First-principles data

We ran MS2 on a substitutional Si impurity at the Al site (9-fold site) in Al3Ru (No. 136) (1 in every 24 substituted) and found that its computed energy gap between occupied and unoccupied states is 0.000 eV. We ran HSE06 on Au2Pd2V (No. 139) and found that its near-Fermi-level density of states (DOS, window half-width ≈ 0.2 eV) is 0.552 states/eV per atom. When a neutral La-site vacancy in Ru2LaGeSi (No. 107) (25-atom host supercell) is calculated with r2SCAN, the near-Fermi-level density of states (DOS, window half-width ≈ 0.4 eV) is 0.466 states/eV per atom. When Ba2InO4 (I4/mmm) is calculated with PBEsol, the volume is 16.7 Å3/atom.